Calculated properties

B2 PdCu [Pm-3m, #221] by r2SCAN → bulk elastic modulus 174 GPa
lithium barium yttrium telluride Li2BaY4Te6 [R3m, #160] by r2SCAN → bulk elastic modulus 49 GPa
ordered Sc2Se0.5S2.5 [Pmmm, #47] by r2SCAN+rVV10 → bulk elastic modulus 64 GPa
TlBaLaSc2Se2S4 [Cmmm, #65] by r2SCAN → bulk elastic modulus 50 GPa